| Crystal | Symmetry | Case | Method | Remark | Result | experiment |
|---|---|---|---|---|---|---|
| RbRuOF4 | P21/m | - | r²SCAN+rVV10 | - | formation energy from the elements -2.25 eV atom⁻¹ | - |
| Ac2NiCoO6 | P4/mmm | - | r²SCAN+U | - | formation energy from the elements -2.52 eV atom⁻¹ | - |
| NaAlSnO4 | P-6 | - | DFT (r2SCAN) | - | mass density 5.23 g/cm^3; decomposition energy (negative if stable) 61 meV atom⁻¹; cohesive energy 5.10 eV atom⁻¹ | - |
| AcZn2GeSi | I4mm | - | DFT-LDA | - | atomic volume 19.2 Å³/atom | - |
| SrHf(BO3)2 | P-31c | - | DFT (r2SCAN) | - | atomic volume 12.2 Å³/atom | - |
| SrPa2O6 | P-31m | - | DFT (r2SCAN) | - | calculated band gap 3.54 eV | - |
| L12 CrPt3 | - | - | DFT (PBE) | - | mass density 17.65 g/cm^3; decomposition energy (negative if stable) -47 meV atom⁻¹; cohesive energy 5.43 eV atom⁻¹; DOS at EF 1.37 per eV per atom | - |
| RhSn4 | I41/amd | - | DFT (r2SCAN) | - | calculated band gap 0.00 eV | - |
| Eu2CuGaSn2 | P3m1 | - | r²SCAN+rVV10 | - | atomic volume 24.5 Å³/atom | - |
| ScIrTe | F-43m | - | r²SCAN+rVV10 | - | formation energy from the elements -1.01 eV atom⁻¹ | - |
| Pd3S4Cl2 | C2/m | - | DFT (r2SCAN) | - | magnetic moment per atom 0.00 Bohr magnetons per atom | - |
| NdCuGa3 | I4mm | - | DFT (PBEsol) | 4f moments left out | magnetic moment per atom 0.00 Bohr magnetons per atom | - |
| EuClF | Pnma | - | DFT (r2SCAN) | - | atomic volume 19.1 Å³/atom | - |
| YCo5 | Cmmm | - | DFT (r2SCAN) | - | magnetic moment per atom 1.33 Bohr magnetons per atom | YCo5 (CaCu5 type, P6/mmm): saturation moment per atom 1.37 μB (1.4 K) |
| Zr3Os5Al | R-3m | - | DFT (PBE) | - | mass density 13.66 g/cm^3; decomposition energy (negative if stable) 38 meV atom⁻¹; cohesive energy 7.55 eV atom⁻¹; DOS at EF 1.09 per eV per atom | - |
| Pd2HgIn | Fm-3m | - | DFT (r2SCAN) | - | G 22 GPa; Young's modulus 62 GPa | - |
| Na4Co5S10 | C2/m | - | DFT (r2SCAN) | - | maximum local magnetic moment 0.05 μB; Js 0.03 T; absolute value of the spin polarization at EF 41 %; lowest energy among non-FM spin configurations, referenced to FM 2 meV per magnetic atom | - |
| La2CuZrO6 | P21/c | - | r²SCAN+rVV10 | - | mass density 6.62 g/cm^3; cohesive energy 6.76 eV atom⁻¹ | - |
| BaBe4F10 | I-4 | - | r²SCAN+rVV10 | - | atomic volume 15.4 Å³/atom | - |
| Ca2CrWO6 | P-1 | - | r²SCAN+U | - | maximum local magnetic moment 2.34 μB; Js 0.00 T; lowest energy among non-FM spin configurations, referenced to FM -24 meV per magnetic atom | - |
| Mn2FeOF5 | Pmn21 | - | r²SCAN+U | - | largest altermagnetic splitting between spin-up and spin-down bands 0.02 eV; mean altermagnetic band splitting 0.002 eV; E(lowest non-altermagnetic order) − E(lowest altermagnetic order) 3.5 meV per magnetic atom | - |
| Li2S2 | Pnnm | - | hybrid DFT (HSE06) | - | calculated band gap 2.75 eV | - |
| MnThI6 | P-31c | - | r²SCAN+U | the magnetic order is undecided | magnetic moment per atom 0.00 Bohr magnetons per atom | - |
| CsCu2VSe4 | Ama2 | - | DFT (PBE) | - | mass density 4.64 g/cm^3; decomposition energy (negative if stable) -56 meV atom⁻¹; cohesive energy 3.69 eV atom⁻¹ | - |
| Al4TeS5 | Imm2 | - | HSEsol | - | magnetic moment per atom 0.00 Bohr magnetons per atom | - |
| BaZnOTe | Cmcm | - | hybrid DFT (HSE06) | - | calculated minimum direct band gap 2.50 eV; mass density 6.07 g/cm^3; decomposition energy (negative if stable) 108 meV atom⁻¹ | - |
| AuP | I41/acd | - | DFT (r2SCAN) | - | magnetic moment per atom 0.00 Bohr magnetons per atom | - |
| CuFe3S5 | P1 | - | DFT (r2SCAN) | - | formation energy from the elements -0.51 eV atom⁻¹ | - |
| TaTeSe | P-3m1 | - | r²SCAN+D4 | - | atomic volume 25.5 Å³/atom | - |
| LaNi4Sb12 | Im-3 | - | DFT (r2SCAN) | - | G 28 GPa; Young's modulus 74 GPa | - |
| CsTiBr4 | Cmcm | bands: r2scan | constrained RPA (on r²SCAN's bands without spin) | - | on-site Coulomb repulsion U in the frontier d bands from constrained RPA 3.4 eV; constrained-RPA Hund's rule coupling in the frontier d manifold 0.37 eV; U/W for the frontier d manifold in the constrained random-phase approximation 3.59; energy needed to transfer an electron from one ion to another, normalized by its orbitals' broadening from hopping 3.94 | - |
| C5H11N | P21/c | - | r²SCAN+rVV10 | - | formation energy from the elements -0.16 eV atom⁻¹ | - |